* Zn7Se2Te5 [R3m], -0.8% biaxial strain in the (0001) plane: Stillinger-Weber (force field) cell volume per atom 26.5 Å3/atom